Crystal	Symmetry	System	Method	Remark	Result
InGaZnO₄ (IGZO)	P2/m	vacant Ga site, cation-ordered structure, total magnetic moment 1 μB for q = 0 and 0 μB for q = -1	r²SCAN	one charge is never the lowest (negative U); the same atoms are lower as another defect; the spin is unsure; the carrier changes its orbital on the way; from an extrapolated curve; such barriers missed their lab check, and real ones can be far lower	hole capture barrier E_b (classical, CCD, initial charge state q = -1) 0.00 eV
one Ar atom on free-standing pristine monolayer 1H-WS2	-	-	HSE06-D3(BJ) on r2SCAN+rVV10 geometries	r2SCAN+rVV10 missed its lab check on the few such cases measured	energy of physisorption (negative if energetically favourable) -0.127 eV
bare RuAl (110) substrate	-	C atom (bonded to H and 2 C, and to Ru of the surface) of intact adsorbed acetylacetone (enol), surface coverage 1.00 nm⁻²	r2SCAN ΔSCF on r2SCAN+rVV10 geometries	its lab check passed, but had no case like this	C 1s BE (vs. E_F, one-point calibration to experiment) 284.28 eV
MoO₂Cl/t-MoSi₂(112) (Si-terminated)	-	-	r2SCAN+rVV10//rev-vdW-DF2	the same calculation in rev-vdW-DF2 missed its lab check; the surface itself rearranges	E_ads (negative if bound) -5.19 eV; reaction energy to form it from solid molybdenum and gaseous HCl, H₂O and H₂ -3.25 eV